Simulation summary

With scalar-relativistic PBE0, we obtain for the Cs + Hg system (two neutral atoms in free space) (lowest-energy state found, zero impact parameter, as a function of c.m. collision energy) (remark: not checked against measurements) a distance of closest approach (at 1000 eV) of 0.785 Å and a distance of closest approach (at 3000 eV) of 0.576 Å.
Calculations on an isolated pair of neutral Si and Ir atoms (lowest electronic state found, head-on collision, by centre-of-mass energy) with scalar-relativistic ωB97M-V (remark: not checked against measurements) yield a distance of closest approach (at 1000 eV) of 0.571 Å and a distance of closest approach (at 3000 eV) of 0.3998 Å.
With scalar-relativistic r²SCAN, we obtain for the Zn + I system (two neutral atoms in free space) (lowest-energy state found, zero impact parameter, as a function of c.m. collision energy) (remark: not checked against measurements) a distance of closest approach (at 1 eV) of 1.941 Å, a distance of closest approach (at 3 eV) of 1.831 Å, a distance of closest approach (at 10 eV) of 1.628 Å, a distance of closest approach (at 30 eV) of 1.390 Å, a distance of closest approach (at 100 eV) of 1.114 Å and a distance of closest approach (at 300 eV) of 0.884 Å.
With scalar-relativistic ωB97M-V, we obtain for the Zn + Mo system (two neutral atoms in free space) (lowest-energy state found, zero impact parameter, as a function of c.m. collision energy) (remark: not checked against measurements) a distance of closest approach (at 1000 eV) of 0.609 Å and a distance of closest approach (at 3000 eV) of 0.4327 Å.
Calculations on the Ag + Te system (two neutral atoms in free space) (lowest-energy state found, zero impact parameter, as a function of c.m. collision energy) with scalar-relativistic PBE0 (remark: not checked against measurements) yield a distance of closest approach (at 1000 eV) of 0.723 Å and a distance of closest approach (at 3000 eV) of 0.523 Å.
With scalar-relativistic r²SCAN, we obtain for the He + N system (two neutral atoms in free space) (lowest-energy state found, zero impact parameter, as a function of c.m. collision energy) (remark: not checked against measurements) a distance of closest approach (at 1 eV) of 1.643 Å, a distance of closest approach (at 3 eV) of 1.330 Å, a distance of closest approach (at 10 eV) of 0.741 Å, a distance of closest approach (at 30 eV) of 0.548 Å, a distance of closest approach (at 100 eV) of 0.3747 Å and a distance of closest approach (at 300 eV) of 0.2347 Å.
With scalar-relativistic MP2, we obtain for an isolated pair of neutral K and Fe atoms (lowest electronic state found, head-on collision, by centre-of-mass energy) (remark: not checked against measurements) a distance of closest approach (at 1 eV) of 2.023 Å, a distance of closest approach (at 3 eV) of 1.733 Å, a distance of closest approach (at 100 eV) of 0.901 Å, a distance of closest approach (at 300 eV) of 0.692 Å, a distance of closest approach (at 1000 eV) of 0.4916 Å and a distance of closest approach (at 3000 eV) of 0.3289 Å.
Calculations on an isolated pair of neutral Ar and Tc atoms (lowest electronic state found, head-on collision, by centre-of-mass energy) with scalar-relativistic ωB97M-V (remark: not checked against measurements) yield a distance of closest approach (at 1000 eV) of 0.560 Å and a distance of closest approach (at 3000 eV) of 0.3831 Å.